First-principles data

| formula | symmetry | system | experiment | method | remark | result |
|---|---|---|---|---|---|---|
| Hf-substituted perovskite SrTiO3 (1 Hf on Ti sites per 4 formula units) | - | epitaxial (001) film, -2% in-plane biaxial strain, P4 symmetry, axes a_pc ≤ b_pc | - | r2SCAN+rVV10 | not checked against measurements; for one orientation of the dopants | lattice constant a 3.867 Å; lattice constant b 3.867 Å; lattice constant c 4.035 Å; volume per formula unit 60.34 Å³; mean bond angle at the anions that join octahedra 168.3 degrees |
| (Y, Cl) co-doped rutile TiO2 with 2 Y replacing Ti and 2 Cl replacing O in 8 formula units | - | lowest arrangement found, stress-free, space group Imma, the ideal rutile cell's axes a ≤ b | - | LDA | not checked against measurements | lattice constant a 4.800 Å; lattice constant b 4.800 Å; lattice constant c 3.145 Å; volume per formula unit 35.95 Å³; largest deviation of a cell angle from 90° 7.1 degrees |
| InPd2Y2 | P4/mbm | - | - | r²SCAN | - | lattice constant a 7.714 Å; lattice constant c 3.696 Å |
| ZrO2:(Sc,Nb) in the polar Pca2₁ phase, on 12.5% and 12.5% of cation sites respectively | - | fully relaxed, single Zr24Sc4Nb4O64 SQS | - | LDA | not checked against measurements | lattice constant a 5.188 Å; lattice constant b 4.981 Å; lattice constant c 5.004 Å |
| polar o-Hf0.5Zr0.5O2 with 12.5% of the cations replaced by Gd and 3.12% of the O sites left vacant as compensation | - | (111) growth plane, +2% biaxial strain, disorder represented by a single quasi-random Hf14Zr14Gd4O62 supercell | - | GGA-PBEsol | not checked against measurements; the polar phase is strongly distorted | lattice constant a 5.279 Å; lattice constant b 5.126 Å; lattice constant c 5.153 Å |
| polar orthorhombic (Pca21) ZrO2 with Sn on 18.8% of the cation sites | - | stress-free, one quasi-random Zr26Sn6O64 cell | - | r2SCAN+rVV10 | not checked against measurements | lattice constant a 5.304 Å; lattice constant b 5.045 Å; lattice constant c 5.091 Å |
| PdLi2Sb | F-43m | - | - | r²SCAN | - | lattice constant a 6.343 Å |
| In4NiSr | Cmcm | b > c > a | - | r²SCAN | - | lattice constant a 4.486 Å; lattice constant b 17.152 Å; lattice constant c 7.331 Å |
| the 180° domain wall on (11-20) in wurtzite Al0.833Sc0.167N | - | the armchair inversion boundary, one random arrangement of 240 sites | - | r2SCAN+rVV10 | - | lattice constant a (of a single domain) 3.180 Å; lattice constant c (of a single domain) 5.001 Å |
| Ba | Cmcm | b > c > a | - | GGA-PBEsol | the structure isn't fully relaxed; the lattice has imaginary phonons at 295 K in one or more functionals | lattice constant a 4.343 Å; lattice constant b 7.522 Å; lattice constant c 7.098 Å |
| polar orthorhombic (Pca21) HfO2 with Al on 12.5% of the cation sites and compensating vacancies on 3.12% of the O sites | - | (001) film at +2% biaxial strain, one quasi-random Hf28Al4O62 cell | - | GGA-PBEsol | not checked against measurements; a more distorted form of the stress-free polar phase is lower | lattice constant a 5.348 Å; lattice constant b 5.076 Å; lattice constant c 4.974 Å |
| Al0.67Sc0.33N, layered hexagonal, buckling suppressed by constraint, B dopant on 16.7% of cation sites | - | in-plane lattice fixed to that of wurtzite (0001) at 0% biaxial strain, one Al24Sc16B8N48 special quasirandom structure | - | LDA | not checked against measurements | lattice constant a 3.199 Å; lattice constant c 4.614 Å |
| wurtzite-type AlN with indium substituted on 8.33% of the cation sites | - | (0001) growth plane, +2% biaxial strain, disorder represented by a single quasi-random Al44In4N48 supercell | - | GGA-PBEsol | not checked against measurements | lattice constant a 3.209 Å; lattice constant c 4.983 Å |
| CsCl-type HgLi | - | - | a = 3.29 Å (CsCl type, 298 K) | RPBE | - | lattice constant a 3.412 Å |
| anatase TiO2 with 1 Sr for Ti and 2 Ta for Ti in 8 formula units | - | lowest arrangement found, stress-free, space group P1, the ideal anatase cell's axes a ≤ b | - | r2SCAN+rVV10 | not checked against measurements | lattice constant a 3.778 Å; lattice constant b 3.810 Å; lattice constant c 10.566 Å; volume per formula unit 38.00 Å³; largest deviation of a cell angle from 90° 1.4 degrees |
| In-doped wurtzite AlN (16.7% of cations replaced), dopants in full columns along [0001] | - | variable-cell relaxation to zero stress, Al40In8N48 supercell | - | r2SCAN+rVV10 | not checked against measurements | lattice constant a 3.173 Å; lattice constant c 5.089 Å |
| rutile-type TiO2 with 1 Y and 1 P substituted on the Ti sublattice per 8-formula-unit cell | - | lowest-energy config. found, stress = 0, SG P1, ideal rutile axes, a ≤ b | - | r2SCAN+rVV10 | not checked against measurements | lattice constant a 4.625 Å; lattice constant b 4.741 Å; lattice constant c 3.019 Å; volume per formula unit 33.06 Å³; largest deviation of a cell angle from 90° 2.0 degrees |
| wurtzite AlN with Be on 4.17% of the cation sites and Si on 4.17% of the cation sites | - | stress-free, one quasi-random Al44Be2Si2N48 cell | - | r²SCAN | not checked against measurements | lattice constant a 3.091 Å; lattice constant c 4.955 Å |
| layered hexagonal (held flat) Al0.67Sc0.33N with B on 8.33% of the cation sites | - | clamped to the wurtzite phase's (0001) plane at -1% biaxial strain, one quasi-random Al28Sc16B4N48 cell | - | r²SCAN | not checked against measurements | lattice constant a 3.215 Å; lattice constant c 4.702 Å |
| perovskite SrHfO3:Ta,N (1 Ta_Hf + 1 N_O per 8 f.u.) | - | lowest-energy config. found, stress = 0, SG P1, pseudocubic a ≤ b ≤ c | - | r2SCAN+rVV10 | not checked against measurements | lattice constant a 4.056 Å; lattice constant b 4.061 Å; lattice constant c 4.092 Å; volume per formula unit 67.41 Å³; mean bond angle at the anions that join octahedra 158.5 degrees; largest deviation of a cell angle from 90° 0.1 degrees |
| polar o-Hf0.5Zr0.5O2 with 6.25% of the cations replaced by Mg and 3.12% of the O sites left vacant as compensation | - | (001) growth plane, -2% biaxial strain, disorder represented by a single quasi-random Hf15Zr15Mg2O62 supercell | - | r2SCAN+rVV10 | not checked against measurements | lattice constant a 5.116 Å; lattice constant b 4.944 Å; lattice constant c 5.142 Å |
| layer-ordered wurtzite AlN with dopants filling adjoining basal planes in succession (Mg on 25% and Zr on 25% of all cation sites) | - | variable-cell relaxation to zero stress, Al24Mg12Zr12N48 supercell | - | GGA-PBEsol | not checked against measurements | lattice constant a 3.277 Å; lattice constant c 5.247 Å |
| cubic rock salt AlN:O (O on 12.5% of anion sites) with compensating cation vacancies on 4.17% of cation sites | - | variable-cell relaxation to zero stress, Al46N42O6 supercell | - | r2SCAN+rVV10 | not checked against measurements | lattice constant a 4.025 Å |
| Lu-doped zinc-blende AlN (33.3% of cations replaced) | - | fully relaxed, single Al32Lu16N48 SQS | - | r2SCAN+rVV10 | not checked against measurements | lattice constant a 4.605 Å |